An O atom (bonded to 2 Ga and 1 Zn; 3.30 Å from the defect) at interstitial H (charge -1; as a hydroxyl; nearest metals In at 2.6 Å, Zn at 2.6 Å, Ga at 3.0 Å, Ga at 3.0 Å and Ga at 3.1 Å) in reduced-density amorphous InGaZnO4 (ρ = 5.24 g cm⁻³) was studied in r2SCAN (remark: not checked against measurements; a learned potential made the glass; metals trap two of the electrons, and in HSE06 such forms are almost never as stable as charge +1; without the cell's charged background, about 0.2 eV higher per unit of positive charge; with the core hole its sign may differ), where its O 1s BE shift (initial state only) vs. mean O BE of the defect-free film equals -0.51 eV and its O 1s binding energy shift in the initial-state approximation, relative to the same atom without the defect equals 0.10 eV.